First-principles data

Task: estimate the PBE0+SOC result for CsRbV₂N₄ (cesium rubidium vanadium nitride) (F4̄3m, no. 216) (remark: doubtful: it includes the strain energy of another functional's geometry).
Answer: excess enthalpy over a mechanical mixture of I4̄2d RbVN₂ and I4̄2d CsVN₂ -0.784 meV atom⁻¹